Calculated properties

Within HSE03, Zr2WSi2 (P4/mbm, no. 127) is found to have a volume of 16.9 Å³ per atom. the (001) LaCo4B4 surface (P4_2/n, no. 86) (5.6 Å thick film) was studied in MS-PBEl, where its work function equals 3.78 eV. Within r2SCAN+SOC, the (10-10) WTiC2 surface (P31m, no. 157) (14.8 Å thick film) is found to have a work function of 5.05 eV. The (11-20) surface of CsYMnBr6 (P312) (14.0 Å film) was studied in DFT-LDA, where its net magnetic moment equals 0.56 μB per atom. An isolated sheet of ScSeCl was studied in r2SCAN+D3(BJ)-ATM, where its electron affinity equals 4.56 eV. Within PBEsol+DMFT, Ta substituting for Ti in Ti2CoPd (P4/mmm) (1 in 16) is found to have a largest lasting moment of a d shell in the paramagnet of 0.401 μB and a largest instantaneous moment of a d shell of 1.659 μB. Within HSE06 hybrid DFT, Fe5Sb4 (Imm2, no. 44) (remark: doubtful: it includes the strain energy of another functional's geometry) is found to have a formation energy of 0.07 eV per atom. the (11-20) LaYAsSb surface (R3m, no. 160) (10.8 Å thick film) was studied in DFT (PBEsol), where its work function equals 3.76 eV. Within r2SCAN meta-GGA, a neutral vacancy on the Sr sublattice in Sr2MgS3 (P-3m1, no. 164) (calculated in a cell of 24 atoms) is found to have a mean outward shift of the defect site's first shell of neighbours of 0.086 Å and a largest shift of a host atom of 0.112 Å. Within HSE06 hybrid DFT, the (100) surface of MgSO4 (I41/amd) (9.9 Å film) is found to have a theoretical band gap of 7.34 eV. Within PET-MAD-S 1.6+D3(BJ) (machine-learned potential), Li2SrSnSe4 (I-42m, no. 121) is found to have a volume of 25.0 Å³ per atom. SnPb4Se5S (C2/m, no. 12) was studied in PET-MAD-S 1.6 (machine-learned potential), where its shear modulus (Hill average) equals 18.45 GPa, its Young's modulus (Hill average) equals 46.86 GPa, its highest zone-centre vibration of the computed cell equals 192.4 cm⁻¹, its Poisson's ratio (Hill average) equals 0.270, its longitudinal speed of sound in a polycrystal equals 2.864 km/s and its transverse speed of sound in a polycrystal equals 1.608 km/s. A neutral vacancy on the O sublattice (site 2 of 3) in Sr2AlBiO6 (P2_1/c, no. 14) (pure-element reservoirs, 40-atom supercell) was studied in PBEsol+D3 (remark: doubtful: it includes the strain energy of another functional's geometry), where its formation energy equals 1.85 eV. Sb incorporated on the N sublattice (site 4 of 6) in AlB2N3 (Pm, no. 6) (on 1 of 36 sublattice sites) was studied in r2SCAN+D3(BJ)-ATM (remark: doubtful: the cell isn't fully relaxed), where its theoretical widest gap near the Fermi level equals 1.812 eV and its theoretical gap between filled and empty levels equals 1.812 eV. Within vdW-DF-cx, the (010) surface of FeCo6Ga3 (P21/m) (8.0 Å film) is found to have a net magnetic moment of 0.97 μB per atom. Ra2SrPo3 (P-3m1, no. 164) was studied in r2SCAN meta-GGA, where its theoretical band gap equals 2.00 eV.